DFT results

formula	space group	case	functional	remark	result
NaOH	P21/m	(001) surface, ending in H over O	r2SCAN+rVV10	-	γ_surf 0.19 J/m^2
double perovskite WMgSr₂O₆	I4/m, #87	V(Mg)	r2SCAN with HSE06 band edges	further charges may be stable	unpaired-electron count n_unp at a net charge of +4 0.00; unpaired-electron count n_unp at a net charge of +3 1; unpaired-electron count n_unp at a net charge of +2 0.00; unpaired-electron count n_unp at a net charge of -2 0.00
NaCl-type YAs	-	(111)-oriented surface, outermost layer a half layer of Y, subsurface As	DFT (r2SCAN)	-	change in distance of the outermost Y atoms from the slab midplane on relaxation -0.46 Å
CuScSnSeS2	Cmcm	(010) surface, ending in Sn over 2 S, from the bulk band edges	DFT (r2SCAN)	-	CBM depth below vacuum 3.74 eV